{"compound": "low-density a-InGaZnO₄ (ρ = 5.53 g/cm³)", "system": "Zn atom (with a share of the trapped electrons; neighbours O at 1.90 and 1.94 Å; nearest metal In at 2.61 Å; 2.83 Å from the defect) at an O vacancy holding one H (charge -1; as H on metal; the missing O was bonded to 1 Ga and 2 Zn; nearest metals Ga at 1.6 Å, Zn at 2.4 Å, Zn at 2.8 Å, Zn at 3.3 Å and Ga at 3.3 Å)", "method": "r²SCAN", "remark": "a learned potential made the glass; metals trap two of the electrons, and in HSE06 such forms are almost never as stable as charge +1", "change in s-orbital occupation in the atomic sphere relative to the same atom in the defect-free structure": 0.10}
{"compound": "a-Ga₂O₃", "system": "Ga atom (with a share of the trapped electrons; neighbours O at 1.85, 1.90 and 1.90 Å; nearest metal Ga at 2.58 Å; 1.67 Å from the defect) at an O vacancy (charge 0; the missing O was bonded to 3 Ga; nearest metals Ga at 1.5 Å, Ga at 1.7 Å, Ga at 2.2 Å, Ga at 3.3 Å and Ga at 3.5 Å)", "method": "r²SCAN", "remark": "a learned potential made the glass", "change in s-orbital occupation in the atomic sphere relative to the same atom in the defect-free structure": 0.06}